| compound | system | theory | remark | result |
|---|---|---|---|---|
| SiCl3F* → SiCl2F* + Cl* on Ni/Si-terminated NiSi(111) | - | optB88-vdW//rev-vdW-DF2 | not checked against measurements | reaction energy with each species adsorbed separately -1.42 eV |
| amorphous SiO2 surface with 4.1 OH groups per nm² | band of the Si-O stretch of OH bonded to Si (mixed with the motion of the slab's own bonds; bend of OH bonded to Si; the lower in wavenumber of 2 such; 3 modes per cell) at the reacting site after the step O-H* + HfCl4 → O-HfCl3* + HCl, 1.5 nm² surface cell | PBEsol | not checked against measurements; one small patch, and a learned potential made the glass; the product may have lower forms; rough, from few k-points | absolute IR intensity A per cell (E ∥ surface, both directions summed) 680 km/mol |
| aqueous oxidation of the Ge-Ge bond of GeH(GeH3)(SiH3)-GeH3 (a cluster model of SiGe) by HO2⁻ | one-step oxidation, [etchant] = 1 M, 3 extra explicit H2O | ωB97M-V/SMD//B3LYP-D4 | this method missed its lab check | G_rel of the reactant complex (RC) at 25 °C, with the infinitely separated reactants set to zero 15.1 kJ/mol; relative Gibbs energy of the post-reaction complex (25 °C, separated reactants as zero) -309.9 kJ/mol |
| gaseous Al(NH2)2 | name: diamidoaluminium | binary-encounter-Bethe (BEB) theory on Hartree-Fock orbitals with an ωB97M-V threshold | not checked against measurements | total cross section for ionization by electron impact at 50 eV 8.13 Å²; total cross section for ionization by electron impact at 70 eV 8.39 Å²; total cross section for ionization by electron impact at 100 eV 8.02 Å²; total cross section for ionization by electron impact at 200 eV 6.23 Å²; total cross section for ionization by electron impact at 500 eV 3.60 Å²; total cross section for ionization by electron impact at 1000 eV 2.17 Å² |